DFT results

Crystal	Symmetry	Case	Method	Remark	Result
BeSiAsP	Cc, no. 9	Si$_{\mathrm{Be}}$ defect, in the growth regime where the defect forms most readily	r2SCAN with HSE06 band edges	further charges may be stable	E$_{f}$(q = +2, E$_{F}$ = E$_{VBM}$) -0.61 eV; E$_{f}$(q = +1, E$_{F}$ = E$_{VBM}$) 0.76 eV; E$_{f}$(q = 0, E$_{F}$ = E$_{VBM}$) 2.43 eV
ScB$_{2}$C$_{2}$	Pbam, no. 55	(001) face, a half-occupied layer of Sc termination above B$_{2}$C$_{2}$	DFT (r2SCAN)	-	isotropic surface stress f (tensile positive) 0.8 N/m
yttrium scandium oxide (YSc$_{3}$O$_{6}$)	P2$_{1}$/m, no. 11	(30$\bar{1}$) face, 2 O termination above O	DFT (r2SCAN)	-	computed surface gap 2.85 eV
SbAsS3	Pnma	(101) surface, ending in S over S, from the bulk band edges	r2SCAN+rVV10	-	ionization potential (IP) 5.98 eV